Computed values

ωB97X-D3(BJ) run on pre-reaction complex of the gas-phase abstraction Ta(N(CH3)2)5 + H → Ta(CH3NCH2)(N(CH3)2)4 + H2, in the doublet electronic state finished: entropy at 298 K and 1 bar relative to the separated reactants = -89.4 J/(mol K), Ta-H distance (additional bond between the two reactants) = 1.82 Å, Ta-H Mayer bond order (additional bond between the two reactants) = 0.90, total Hirshfeld charge on the first reactant's atoms = 0.12 e, net spin population on the first reactant's atoms = 0.92
ωB97X-D3(BJ) run on intermediate of the gas-phase ligand exchange Sc(N(CH3)2)3 + BH3 → ScH(N(CH3)2)2 + BH2N(CH3)2, S = 0, new bonds formed and old bonds not yet broken finished: entropy at 298 K and 1 bar relative to the separated reactants = -159.0 J/(mol K), Sc-B distance (additional bond between the two reactants) = 2.36 Å, Sc-B Mayer bond order (additional bond between the two reactants) = 0.32, Sc-H distance (additional bond between the two reactants) = 2.23 Å, Sc-H Mayer bond order (additional bond between the two reactants) = 0.18, total Hirshfeld charge on the first reactant's atoms = 0.23 e
ωB97X-D3(BJ) run on reactant complex (RC) of the gas-phase OAT reaction IrCl3 + N2O → IrOCl3 + N2, multiplicity = 3 finished: entropy at 298 K and 1 bar relative to the separated reactants = -134.0 J/(mol K), total Hirshfeld charge on the first reactant's atoms = -0.19 e, net spin population on the first reactant's atoms = 1.99
ωB97X-D3(BJ) run on intermediate of the gas-phase reaction Ru(cyclo[CHCHCHCHN])(EtCp) + Si(OH)3(Si(OH)3) → Ru(cyclo[CHCHCHCHN])(Si(OH)3) + Si(OH)3(cyclo[C(CH2CH3)CHCHCHCH]), singlet, whose only reacting bonds are the old Ru-C and the new Ru-Si; second reactant: a molecular model of an oxygen vacancy, which is an Si-Si bond; surface modeled: silica finished: entropy at 298 K and 1 bar relative to the separated reactants = -218.1 J/(mol K), Ru-Si distance (additional bond between the two reactants) = 2.34 Å, Ru-Si Mayer bond order (additional bond between the two reactants) = 0.85, total Hirshfeld charge on the first reactant's atoms = 0.31 e